DFT results

Ga3AlN3As in P3m1 by r²SCAN (remark: without LO-TO splitting) -> highest phonon wavenumber at q = 0 (without LO–TO splitting) 649 cm-1
Ti<sub>3</sub>Zn<sub>2</sub>Ga in P4/mmm, No. 123, -1.5% biaxial strain in the (001) plane by HSE (remark: without LO-TO splitting) -> highest phonon wavenumber at q = 0 (without LO–TO splitting) 257 cm-1
CsMgN<sub>3</sub>O<sub>6</sub> in R3, No. 146 by r²SCAN (remark: without LO-TO splitting) -> highest phonon wavenumber at q = 0 (without LO–TO splitting) 1422 cm-1
NbCu<sub>4</sub> in I4/m, No. 87 by r²SCAN (remark: without LO-TO splitting) -> highest phonon wavenumber at q = 0 (without LO–TO splitting) 247 cm-1